Simulation summary

DFT-r2SCAN predicts that Gd3CuAl3Ge2 [P-62m] has an EFG Vzz (Gd) of 5.42 ×10²¹ V/m², a quadrupole asymmetry parameter for gadolinium of 0.23, a Gd NQCC (absolute value) of 166 MHz, a highest Gd NQR frequency of 83.9 MHz, an EFG Vzz (Cu) of -1.29 ×10²¹ V/m² and a quadrupole asymmetry parameter for copper of 0.10.
DFT-r2SCAN gives ordered NiIn0.5Ga0.5 [P4/mmm, tetragonal] an EFG Vzz (Ni) of -0.46 ×10²¹ V/m², a quadrupole asymmetry parameter for nickel of 0.00, a Ni NQCC (absolute value) of 1.80 MHz, a highest Ni NQR frequency of 0.899 MHz, an EFG Vzz (In) of -3.44 ×10²¹ V/m² and a quadrupole asymmetry parameter for indium of 0.00.
DFT-r2SCAN predicts that Ta4W [I4/m, tetragonal] has an EFG Vzz (Ta) of -3.44 ×10²¹ V/m², a quadrupole asymmetry parameter for tantalum of 0.70, a Ta NQCC (absolute value) of 264 MHz, a highest Ta NQR frequency of 53.6 MHz, an EFG Vzz (W) of -4.00 ×10²¹ V/m² and a quadrupole asymmetry parameter for tungsten of 0.00.
DFT-r2SCAN predicts that CoNiP2 [Pmc2_1, orthorhombic] has an EFG Vzz (Co) of 0.38 ×10²¹ V/m², a quadrupole asymmetry parameter for cobalt of 0.62, a Co NQCC (absolute value) of 3.81 MHz, a highest Co NQR frequency of 0.784 MHz, an EFG Vzz (Ni) of -1.77 ×10²¹ V/m² and a quadrupole asymmetry parameter for nickel of 0.65.